monoclinic HfO2, substitutional scandium on the hafnium site adjacent to substitutional niobium on the hafnium site (Sc_Hf–Nb_Hf), charge -1, spin 1/2, about C1 symmetry, nucleus: Nb with 7 O at 1.96 to 2.28 Å, part of the defect and with the most spin | DD-PBE0 on HSE06 geometries (remark: transition-metal guests' couplings missed their lab check; much of the isotropic part may be the PAW potential's error; the PAW potential put a test molecule's isotropic part far off; the orbital term is left out, and may be large) | A_iso(⁹³Nb): -239 MHz
B1 MgO, substitutional niobium on the magnesium site (Nb_Mg), charge +1, spin 1, about D4h symmetry, nucleus: Nb with 6 O at 2.11 to 2.18 Å, part of the defect and with the most spin | PBEsol on HSE06 geometries (remark: transition-metal guests' couplings missed their lab check; much of the isotropic part may be the PAW potential's error; the PAW potential put a test molecule's isotropic part far off; the orbital term is left out, and may be large) | A_iso(⁹³Nb): -149 MHz
monoclinic ZrO2 in P21/c, Nb on Zr's site next to Sr on Zr's site, charge -2, spin 1/2, about C1 symmetry, nucleus: Nb with 7 O at 1.94 to 2.29 Å, part of the defect and with the most spin | PBEsol on HSE06 geometries (remark: transition-metal guests' couplings missed their lab check; much of the isotropic part may be the PAW potential's error; the PAW potential put a test molecule's isotropic part far off; the orbital term is left out, and may be large) | A_iso(⁹³Nb): -135 MHz